DFT results

r²SCAN run on SnZrCu2(110) surface (Fm-3m) finished: γ_surf = 0.95 J m-2
PBEsol+DMFT at 600 K with a fixed double counting run on AlFe5Mn2 (P4/mmm), double counting: fixed, bands: pbesol, kelvin: 600 finished: proportion of states on the magnetic ions at the poorer edge of the DMFT band gap, defined as 0 if the gap is absent or set by a broad band = 0.00 %
r²SCAN run on IrMoTa2 (Fm-3m) finished: total magnetic moment per atom = 0.00 μB per atom
r²SCAN run on beta-dimolybdenum nitride(101) surface finished: work function Φ = 3.87 eV [measured: Mo2N (phase not stated): work function = 5.33 eV]
r²SCAN run on Ruddlesden–Popper V2Sr3O7 finished: atomic volume = 12.4 Å³ per atom
r2SCAN+rVV10 run on InAuI4(10-1) surface (P2_1/m) finished: γ_surf = 0.13 J m-2
r2SCAN+U run on Mn13Cu11O32 (R3) finished: largest site-resolved magnetic moment = 4.19 μ_B, μ_0M = 0.57 T, energy change from FM to the most stable non-FM ordering = -20 meV per magnetic atom
r2SCAN+rVV10 run on Lu2Se2S (Immm) finished: ρ_calc = 7.05 g/cm³, energy relative to competing phases = 29 meV per atom, cohesive energy = 5.68 eV/atom